r²SCAN+rVV10 gives an isolated slab with 8 metal-atom layers built from bulk P21/c HfO2 in the (-101) orientation (after adsorption of 1 HCl per 35 Å² on each of the two surfaces) (remark: not checked against measurements) a surface stress fxx (x along the 5.18 Å cell edge, tensile > 0) of 0.54 N/m, a surface stress component perpendicular to the 5.18 Å axis (positive in tension) of 2.64 N/m and a magnitude of the surface shear stress along the 5.18 Å cell edge of 0.01 N/m.